DFT results

rhombohedral magnesium cobalt tungsten oxide Mg₂CoWO₆ (space group R3, No. 146) by DFT (PBEsol) -> largest atomic spin magnetic moment 2.448 μB
rhombohedral indium rhenium selenide In₆ReSe₇ (space group R3, No. 146), pair in the close arrangement by r²SCAN+rVV10 (remark: doubtful) -> largest atomic spin magnetic moment 1.055 μB, pair binding energy (negative = bound) -2.183 eV
rhombohedral As₂Ga₅In₃P₆ (space group R3m, No. 160), neutral indium vacancy (V_In) (site 2 of 3), supercell size: 48 atoms by DFT-LDA -> largest atomic spin magnetic moment 0.542 μB
Cs2UBr6 (space group Fm-3m), (111) surface, 12.7 Å film by DFT (PBEsol) -> largest atomic spin magnetic moment 2.086 μB